MoF6 on GaN(0001) terminated by a 3:1 mix of OH and H2O on the top Ga atoms, coverage 0.95 per nm², reacted: MoOF6 (with O from the surface, on Ga) by HSE06-D3//r2SCAN+rVV10 (remark: not checked against measurements; the slab has an unscreened polarization field; the surface is metastable, as it has a lower form; other products may be lower) → reactive adsorption energy E_ads vs. gas-phase adsorbate (more negative = stronger binding) -2.15 eV
atomic N adsorbed on β-Si3N4(0001) with 6.0 Si-H and 6.0 NH per nm², coverage 0.67 per nm², reacted: NH (with H from the surface, on Si) by rev-vdW-DF2//r2SCAN+rVV10 (remark: not checked against measurements; other products may be lower) → reactive adsorption energy E_ads vs. gas-phase adsorbate (more negative = stronger binding) -4.12 eV
BCl3 adsorbed on tetragonal SrTiO3(001) with a hydroxylated SrO termination carrying 3.3 OH shared between two Sr atoms and 3.3 lattice OH per square nanometre, coverage 0.83 per nm², reacted: split into BCl2 (on O and Sr) and Cl (on Sr), 1 B-Cl bond opened by r2SCAN+rVV10 (remark: not checked against measurements; the real surface's reconstruction is left out; the surface is metastable, as it has a lower form; other products may be lower) → reactive adsorption energy E_ads vs. gas-phase adsorbate (more negative = stronger binding) -3.47 eV
O2 adsorbed on Ge(110), with one H on each top Ge atom, coverage 0.74 per nm², reacted: split into OH (with H from the surface, on Ge) and O (on Ge), 1 O-O bond opened by r2SCAN+rVV10 (remark: not checked against measurements; other products may be lower) → reactive adsorption energy E_ads vs. gas-phase adsorbate (more negative = stronger binding) -3.14 eV
acetic acid adsorbed on bare Si(111), with adatoms and rest atoms (2×2), coverage 0.65 per nm², reacted: 1 of its O on 1 Si, 1 of its C on 1 Si, inserted into a surface bond, and in the surface 1 Si-Si bond opened by RPBE-D3//r2SCAN+rVV10 (remark: the same calculation in r2SCAN+rVV10 missed its lab check; other products may be lower) → reactive adsorption energy E_ads vs. gas-phase adsorbate (more negative = stronger binding) -0.97 eV
Hf(NEtMe)4 adsorbed on Si0.5Ge0.5(100), with OH on each dimer's Si and H on its Ge, on alternate sides of the row, coverage 0.41 per nm², reacted: HfC12H33N4 (with H from the surface, on O) by rev-vdW-DF2//r2SCAN+rVV10 (remark: not checked against measurements; one random arrangement of the alloy; other products may be lower) → reactive adsorption energy E_ads vs. gas-phase adsorbate (more negative = stronger binding) -2.12 eV
HCOOH/hydroxylated wz-ZnO(0001) with a bridging OH coverage of 5.6 nm⁻², coverage 0.92 per nm², reacted: split into OH (on Zn) and CHO (on O and Zn), 1 C-O bond opened by HSE06-D3//r2SCAN+rVV10 (remark: not checked against measurements; the slab has an unscreened polarization field; other products may be lower) → reactive adsorption energy E_ads vs. gas-phase adsorbate (more negative = stronger binding) -2.19 eV
hexafluorobutadiene adsorbed on bare bixbyite Y2O3(111), coverage 0.52 per nm², reacted: split into 2 × F (on Y) and C4F4 (on O and Y), 2 C-F bonds opened by HSE06-D3//r2SCAN+rVV10 (remark: not checked against measurements; other products may be lower) → reactive adsorption energy E_ads vs. gas-phase adsorbate (more negative = stronger binding) -6.37 eV
SiMe3(NMe2) adsorbed on bare rutile GeO2(110), coverage 0.93 per nm², reacted: split into SiC3H9 (on O) and C2H6N (on Ge), 1 Si-N bond opened by ωB97M-V//r2SCAN+rVV10 (remark: not checked against measurements; depends on the slab's thickness; other products may be lower) → reactive adsorption energy E_ads vs. gas-phase adsorbate (more negative = stronger binding) -2.44 eV
H2O2 adsorbate on a bare hexagonal La2O3(0001) slab, coverage 0.83 per nm², reacted: split into 2 × OH (on La), 1 O-O bond opened by ωB97M-V//r2SCAN+rVV10 (remark: other products may be lower) → reactive adsorption energy E_ads vs. gas-phase adsorbate (more negative = stronger binding) -1.81 eV
MoCl5/a-Al2O3 (7.2 F nm⁻²), coverage 0.90 per nm², reacted: split into MoCl4 (on Al and O) and Cl (on Al), 1 Mo-Cl bond opened by HSE06-D3//r2SCAN+rVV10 (remark: not checked against measurements; one small patch, and a learned potential made the glass; the surface is metastable, as it has a lower form; other products may be lower) → reactive adsorption energy E_ads vs. gas-phase adsorbate (more negative = stronger binding) -1.92 eV
MoO2Cl2 on C-type (bixbyite) In2O3(111) after fluorination to 10.1 F per square nanometre, coverage 0.56 per nm², reacted: MoO2FCl2 (with F from the surface, on F and In) by HSE06-D3//r2SCAN+rVV10 (remark: not checked against measurements; one of several forms of this termination; other products may be lower) → reactive adsorption energy E_ads vs. gas-phase adsorbate (more negative = stronger binding) -1.78 eV
InMe3 adsorbed on bare InAs(110), coverage 0.64 per nm², reacted: split into InC2H6 (on As) and CH3 (on In), 1 In-C bond opened by HSE06-D3//r2SCAN+rVV10 (remark: the same calculation in r2SCAN+rVV10 missed its lab check; other products may be lower) → reactive adsorption energy E_ads vs. gas-phase adsorbate (more negative = stronger binding) -1.73 eV
AlEt3 adsorbed on fluorinated rutile TiO2(110), with 5.2 terminal F and 5.2 bridging F per nm², coverage 0.87 per nm², reacted: split into AlC2H5 (on F and O) and C4H10 (unbound), 2 Al-C bonds opened and 1 C-C bond formed by HSE06-D3//r2SCAN+rVV10 (remark: not checked against measurements; depends on the slab's thickness; counts from the monomer, though the vapour can be largely dimers; the surface is metastable, as it has a lower form; other products may be lower) → reactive adsorption energy E_ads vs. gas-phase adsorbate (more negative = stronger binding) -4.93 eV
F2-adsorbed hydroxylated m-HfO2 (001) surface, 7.6 bridging OH groups/nm², coverage 0.95 per nm², reacted: split into 2 × F (on Hf), 1 F-F bond opened by rev-vdW-DF2//r2SCAN+rVV10 (remark: not checked against measurements; other products may be lower) → reactive adsorption energy E_ads vs. gas-phase adsorbate (more negative = stronger binding) -3.90 eV
MoO2Cl2 adsorbed on bare W-terminated WC(0001), coverage 1.14 per nm², reacted: split into MoCl (on W), 2 × O (on W) and Cl (on W), 2 Mo-O and 1 Mo-Cl bonds opened by vdW-DF2 (remark: the same calculation in r2SCAN+rVV10 missed its lab check; other products may be lower) → reactive adsorption energy E_ads vs. gas-phase adsorbate (more negative = stronger binding) -4.77 eV
GaMe3 adsorbed on bare 4H-SiC(11-20), coverage 0.93 per nm², reacted: split into GaC2H6 (on C) and CH3 (on Si), 1 Ga-C bond opened by r2SCAN+rVV10 (remark: this method missed its lab check; other products may be lower) → reactive adsorption energy E_ads vs. gas-phase adsorbate (more negative = stronger binding) -3.31 eV
adsorption of CF2 on GaAs(100)-(2×2) with As–As dimers, each bonded to one H, coverage 0.78 per nm², reacted: its C on 2 As, inserted into a surface bond, and in the surface 1 As-As bond opened by HSE06-D3//r2SCAN+rVV10 (remark: not checked against measurements; other products may be lower) → reactive adsorption energy E_ads vs. gas-phase adsorbate (more negative = stronger binding) -1.88 eV
adsorption structure of H2Se on bare, non-hydroxylated m-ZrO2(-111), coverage 0.75 per nm², reacted: split into SeH (on Zr) and H (on O), 1 Se-H bond opened by HSE06-D3//r2SCAN+rVV10 (remark: not checked against measurements; other products may be lower) → reactive adsorption energy E_ads vs. gas-phase adsorbate (more negative = stronger binding) -1.83 eV
Sn(NMe2)4 adsorbed on fluorinated rutile SnO2(110), with 4.7 terminal F and 4.7 bridging F per nm², coverage 0.78 per nm², reacted: its Sn on 2 F, rearranged, and in the adsorbate 1 Sn-N bond opened and 1 N-N bond formed by rev-vdW-DF2//r2SCAN+rVV10 (remark: not checked against measurements; electrons probably enter the slab's conduction band, so it's sensitive to the cell and method; depends on the slab's thickness; other products may be lower) → reactive adsorption energy E_ads vs. gas-phase adsorbate (more negative = stronger binding) -2.78 eV
GeH4 on clean Ti(0001), coverage 0.84 per nm², reacted: split into GeH (on Ti) and 3 × H (on Ti), 3 Ge-H bonds opened by rev-vdW-DF2 (remark: the same calculation in r2SCAN+rVV10 missed its lab check; the program warned about an electronic state) → reactive adsorption energy E_ads vs. gas-phase adsorbate (more negative = stronger binding) -5.11 eV
clean AlN(10-10) with adsorbed MoF6, coverage 1.08 per nm², reacted: split into MoF4 (on Al and N) and 2 × F (on Al), 2 Mo-F bonds opened by rev-vdW-DF2//r2SCAN+rVV10 (remark: not checked against measurements; other products may be lower) → reactive adsorption energy E_ads vs. gas-phase adsorbate (more negative = stronger binding) -6.70 eV
HNMe2 adsorbed on α-quartz SiO2(10-10) with 7.6 vicinal silanols per nm², coverage 0.76 per nm², reacted: C2H8N (with H from the surface, unbound) by ωB97M-V//r2SCAN+rVV10 (remark: the same calculation in r2SCAN+rVV10 missed its lab check; other products may be lower) → reactive adsorption energy E_ads vs. gas-phase adsorbate (more negative = stronger binding) -0.89 eV